Compound; Symmetry; System; Functional; Result
OsSi4Sb4; P1, #1; -; PBEsol; volume 22.6 Å^3/atom
cobalt germanide (CoGe4); Ccce, #68; -; PBEsol; "average DOS within approximately ±0.4 eV of the Fermi level 0.337 states/eV per atom; shear modulus (VRH average) 57.80 GPa; VRH Young's modulus 143.8 GPa; highest Gamma-point phonon wavenumber of the calculated cell 260.6 cm^-1; isotropic Poisson ratio (VRH) 0.244; longitudinal sound speed in the polycrystalline material 4.822 km/s"
L12 NiPt3; -; -; LDA; volume 13.7 Å^3/atom
YInGa2N4; I-4; -3.6% biaxial strain in the (001) plane, other dimensions held; r2SCAN; "energy difference ΔE with respect to the unstrained lattice 41.69 meV/atom; mean in-plane stress σ∥ (positive = tensile) -14.45 GPa"